Calculated properties

Q: What does r2SCAN+rVV10 with HSE06 band edges give for copper substituting for cadmium in cadmium telluride (under the most favorable growth conditions for the defect) (remark: further charges may be stable)?
A: The E_f(q = 0, E_F = E_VBM) is 0.57 eV and the E_f(q = -1, E_F = E_VBM) is 1.09 eV.

Q: What does r2SCAN give for the C16 FeZr2(101) surface (Zr-terminated, with Fe beneath)?
A: The outward relaxation of surface Zr atoms relative to the slab center is -0.10 Å.

Task: estimate the r2SCAN+rVV10 with HSE06 band edges result for hydrogen at an interstitial site in Ga2S2Te (space group I4_1md, no. 109).
Answer: transition level (1+/1-) above E_v 1.81 eV and transition level (1+/1-) below E_c 1.21 eV

Q: What does r2SCAN with HSE06 band edges give for a tantalum antisite on the calcium site in Ca4O9Ta2 (space group P2_1/c, no. 14) (Wyckoff 2d, x = 0.5, y = 0, z = 0.5) (remark: further charges may be stable)?
A: The triple donor level (3+/2+) above E_v is 4.69 eV, the triple donor level (3+/2+) below E_c is 0.88 eV, the double donor level (2+/1+) above E_v is 4.86 eV, the double donor level (2+/1+) below E_c is 0.72 eV, the donor level (1+/0) above E_v is 4.97 eV and the donor level (1+/0) below E_c is 0.61 eV.

Task: estimate the HSE06 result for a beryllium divacancy (V_Be–V_Be) in wurtzite beryllium oxide (space group P6_3mc, no. 186) (remark: v_Be–v_Be(-3) may not be converged; v_Be–v_Be can rearrange into a lower defect).
Answer: triple acceptor level (2-/3-) above E_v 2.89 eV and triple acceptor level (2-/3-) below E_c 6.69 eV

Task: estimate the r2SCAN with HSE06 band edges result for samarium substituting for strontium in O12Sc2Se4Sr (space group P-1, no. 2) (remark: 4f levels left out).
Answer: transition level (1+/1-) above E_v 3.28 eV, transition level (1+/1-) below E_c 2.35 eV, transition level (1-/3-) above E_v 3.90 eV and transition level (1-/3-) below E_c 1.73 eV

Task: estimate the r2SCAN with HSE06 band edges result for cerium substituting for sodium in ClNa3O (space group Pm-3m, no. 221) (under the most favorable growth conditions for the defect) (remark: further charges may be stable).
Answer: E_f(q = +3, E_F = E_VBM) -3.56 eV, E_f(q = +2, E_F = E_VBM) -2.69 eV and E_f(q = +1, E_F = E_VBM) 0.71 eV

Task: estimate the r2SCAN with HSE06 band edges result for europium substituting for zinc in zinc pyroarsenate (space group C2/c, no. 15) (crystallographic site 8f, atomic coordinates (0.16, 0.32, 0.17)).
Answer: unpaired-spin count for q = +1 6 and unpaired-spin count for q = 0 7

Q: What does HSE06 give for an oxygen self-interstitial in CsNaO3Ti (space group Cmcm, no. 63)?
A: The donor level (1+/0) above E_v is 1.03 eV, the donor level (1+/0) below E_c is 4.13 eV, the acceptor level (0/1-) above E_v is 3.13 eV, the acceptor level (0/1-) below E_c is 2.03 eV, the double acceptor level (1-/2-) above E_v is 3.32 eV and the double acceptor level (1-/2-) below E_c is 1.84 eV.

Q: What does r2SCAN+rVV10 with HSE06 band edges give for an yttrium monovacancy in In3Sc2Se6Y (space group C2/m, no. 12)?
A: The acceptor level (0/1-) above E_v is 0.00 eV, the acceptor level (0/1-) below E_c is 0.73 eV, the double acceptor level (1-/2-) above E_v is 0.01 eV, the double acceptor level (1-/2-) below E_c is 0.72 eV, the triple acceptor level (2-/3-) above E_v is 0.02 eV and the triple acceptor level (2-/3-) below E_c is 0.71 eV.

Q: What does HSE06 give for a ruthenium monovacancy in pyrite-type ruthenium disulfide?
A: The acceptor level (0/1-) above E_v is 0.82 eV, the acceptor level (0/1-) below E_c is 0.91 eV, the double acceptor level (1-/2-) above E_v is 1.11 eV and the double acceptor level (1-/2-) below E_c is 0.62 eV.

Q: What does r2SCAN with HSE06 band edges give for zirconium substituting for hafnium in H6HfK2 (space group P-62m, no. 189) (remark: further charges may be stable)?
A: The unpaired-spin count for q = 0 is 0.00 and the unpaired-spin count for q = -1 is 1.

Task: estimate the r2SCAN+rVV10 with HSE06 band edges result for a cadmium monovacancy in CdGaSbSe (space group R3m, no. 160) (under the most favorable growth conditions for the defect) (remark: further charges may be stable).
Answer: E_f(q = -1, E_F = E_VBM) 1.76 eV and E_f(q = -2, E_F = E_VBM) 2.15 eV

Q: What does r2SCAN+rVV10 with HSE06 band edges give for a tin monovacancy in 2H-tin disulfide (under the most favorable growth conditions for the defect) (remark: further charges may be stable)?
A: The E_f(q = -2, E_F = E_VBM) is 6.53 eV, the E_f(q = -3, E_F = E_VBM) is 9.35 eV and the E_f(q = -4, E_F = E_VBM) is 11.74 eV.

Q: What does HSE06 give for a thulium antisite on the uranium site in O12Tm6U (space group R-3, no. 148) (remark: further charges may be stable; 4f levels left out)?
A: The transition level (1-/3-) above E_v is 1.37 eV and the transition level (1-/3-) below E_c is 2.35 eV.

Task: estimate the r2SCAN result for the Ga2LaPt2Y(10-10) surface (space group P-3m1, no. 164) (terminated by half a plane of LaY, with PtGa beneath).
Answer: specific surface energy 1.48 J/m²

Q: What does r2SCAN+rVV10 give for the CdGa4SSb4(01-120) surface (space group R3m, no. 160) (Ga4Sb4-terminated, with CdS beneath, from the bulk band edges)?
A: The ionization energy is 4.69 eV.

Q: What does r2SCAN give for the B2 CuSc(100) surface (space group Pm-3m, no. 221) (Cu-terminated, with Sc beneath)?
A: The vacuum work function is 4.27 eV.

Task: estimate the PBE0 result for a tantalum–carbon defect pair (Ta_Hf–C_O) in monoclinic hafnium oxide (space group P2_1/c, no. 14).
Answer: metastable double donor level (2+/1+) above E_v 3.09 eV, metastable donor level (1+/0) above E_v 3.01 eV and metastable acceptor level (0/1-) above E_v 3.01 eV

Task: estimate the HSE06 result for a bismuth monovacancy in Bi2O5Sr2 (space group P2_1/m, no. 11) (at (0.62, 0.25, 0.04) on a 2e lattice site).
Answer: transition level (3+/1+) above E_v 0.24 eV, transition level (3+/1+) below E_c 2.97 eV, donor level (1+/0) above E_v 1.20 eV, donor level (1+/0) below E_c 2.02 eV, acceptor level (0/1-) above E_v 1.74 eV and acceptor level (0/1-) below E_c 1.47 eV

Task: estimate the r2SCAN with HSE06 band edges result for a nitrogen antisite on the silicon site in orthorhombic zinc silicon nitride (space group Pna2_1, no. 33) (under the most favorable growth conditions for the defect).
Answer: formation energy ΔE_f with the Fermi level at the center of the bandgap 8.97 eV

Task: estimate the r2SCAN result for a vacancy–phosphorus defect pair (V_C–P_C) in 4H-silicon carbide.
Answer: metastable donor level (1+/0) above E_v 1.80 eV and metastable acceptor level (0/1-) above E_v 1.81 eV

Task: estimate the r2SCAN+U result for the (010) surface of Ba2CoSi2O7 (space group C2/c) (ending in 2 Ba over 2 O, from the bulk band edges).
Answer: ionization energy 2.98 eV

Task: estimate the r2SCAN result for the (010) surface of Ca2Cu5Al5 (space group Pmmm) (ending in half a plane of Al over CaCu2Al).
Answer: vacuum work function 4.02 eV